Calculated properties

- α-gallium oxide, Pt interstitial: r2SCAN with HSE06 band edges (remark: a lower state may be missing) lowest stable charge 0.00 e
- monoclinic hafnium oxide (P2<sub>1</sub>/c), pair made of substitutional C on the O site and substitutional Zr on the Hf site, charge +1, spin 1/2, on the O site with 3 Hf at a mean 2.08 Å, about C1 symmetry, nucleus: Hf with 7 O at 2.05 to 2.24 Å, 2.99 Å from the atom with the most spin: DD-PBE0 on HSE06 geometries net spin on the atom (in its Voronoi cell) 0.010 electrons